{"compound": "bare RuAl(110)", "system": "surface Ru atom (bonded to 6 Al and 4 Ru, and to O of the adsorbate; level with the adsorbate-free surface's top heavy atom) beside reacted Si(OEt)4 (split into C6H15O3Si (on Al and Ru) and C2H5O (on Al and Ru)), coverage 1.00 per nm²", "method": "r²SCAN+rVV10", "remark": "other products may be lower", "d_min(Ru–Al) [Å]": 2.54, "maximum Ru–Al bond length [Å]": 2.64, "shortest Ru–Ru bond [Å]": 2.90, "max. Ru-Ru bond distance [Å]": 3.08, "Ru–O bond length to the adsorbate [Å]": 2.23}